near-interfacial O-DB (backed by 2 Hf, H added) in the amorphous HfO2/1L-MoS2 stack, 1.2 Å into the a-HfO2 from interface 2 | HSE06+D3(BJ) (remark: one site in one model; the defect moves or rebonds away from this site; a lower structure may be missing; not checked against measurements) | binding energy (positive if bound) relative to interstitial H 5.4 Å into the amorphous HfO2 (Fermi level at the VBM of monolayer MoS2): -0.77 eV